Simulation summary

DFT (r2SCAN) run on hexagonal BaSr3Sc2Ga2O10 (space group P-62c) finished: magnetic moment = 0.00 Bohr magnetons per atom
DFT (r2SCAN) run on cubic Mg4P6N12S (space group I-43m) finished: magnetic moment = 0.00 Bohr magnetons per atom
DFT (r2SCAN) run on CsCl-type HfRu finished: magnetic moment = 0.00 Bohr magnetons per atom
DFT (r2SCAN) run on 2H-tin(IV) sulfide finished: magnetic moment = 0.00 Bohr magnetons per atom
DFT-PBEsol run on cubic TiVRe2 (space group Fm-3m) finished: magnetic moment = 0.00 Bohr magnetons per atom
r2SCAN+rVV10 run on triclinic AgMgBe2AlTe5 (space group P1) finished: magnetic moment = 0.00 Bohr magnetons per atom
DFT-PBEsol run on tetragonal Li3PtGe2 (space group I41/amd) finished: magnetic moment = 0.00 Bohr magnetons per atom
r2SCAN+rVV10 run on Zn2AuInSn2Te8 (space group P-4) finished: magnetic moment = 0.00 Bohr magnetons per atom
DFT (r2SCAN) run on orthorhombic Si5As2 (space group Cmcm) finished: magnetic moment = 0.00 Bohr magnetons per atom
r2SCAN+rVV10 run on orthorhombic potassium ditelluride (space group Pbam) finished: magnetic moment = 0.00 Bohr magnetons per atom
hybrid DFT (HSE06) run on Sc2SeS2 (space group Immm) finished: magnetic moment = 0.00 Bohr magnetons per atom
r2SCAN+U run on 2H-copper indium oxide finished: magnetic moment = 0.00 Bohr magnetons per atom